Mo$_{2}$RuRh$_{3}$Si$_{2}$ (space group #107), uniaxial strain ∥ [110]: -0.8% by MACE-MPA-0 (machine-learned potential) → cell volume per atom 13.6 Å³ per atom
orthorhombic-II hafnium(IV) oxide, -1.2% biaxial strain parallel to (001) by LDA → strain-induced change in total energy 4.362 meV atom⁻¹, mean in-plane normal stress in the tension-positive convention -6.287 GPa
PbSi$_{4}$C$_{5}$ (space group #119) by PBEsol → ΔH$_{f}$ 0.18 eV/atom
L12 PtPd3 (space group Pm-3m) by LDA → lowest q = 0 optical phonon frequency ν$_{opt}$ (minus sign if imaginary) 141.8 1/cm
W$_{4}$VC$_{5}$ (space group #187) by rVV10 (remark: doubtful: it includes the strain energy of another functional's geometry) → ΔH$_{f}$ -0.10 eV/atom
Ga$_{5}$AlN$_{6}$ (space group #65), -2% biaxial strain parallel to (001) by MS-B86bl → cell volume per atom 9.2 Å³ per atom
Ga$_{2}$AlAsSb$_{2}$ (space group #156) by PBEsol (remark: without LO-TO splitting) → top zone-centre optical mode 326 1/cm
SnSi$_{5}$ (space group #119), at a pressure of 3 GPa by r²SCAN → volume change -3.250 %